Calculated properties

Hf3S5Te, sheet | DFT-r2SCAN | ionization energy 6.2 eV
alpha-cesium chloride(110) slab in Pm-3m, No. 221, 14.1 Å thick | RPBE | ionization energy 5.2 eV; vs experimental value: CsCl (Pm-3m): ionisation energy 7.71 eV (photoelectric threshold)
MoSi3C4(11-20) slab in P3m1, No. 156, 6.2 Å thick | DFT-r2SCAN | ionization energy 4.7 eV
lithium hydride(110) slab in Fm-3m, No. 225, 7.0 Å thick | PBE+D4 | ionization energy 4.2 eV
HfTiO4 in I-4m2, (100) surface, 3.9 Å film | rSCAN | ionization energy 7.6 eV
c-boron nitride(110) slab, 8.9 Å thick | RPBE | ionization energy 6.5 eV
ZrPtSe2Te2, 2D sheet | DFT-r2SCAN (remark: doubtful) | ionization energy 5.0 eV
aluminum chloride in C2/m, No. 12, 2D sheet, 3 monolayers | TPSS | ionization energy 7.9 eV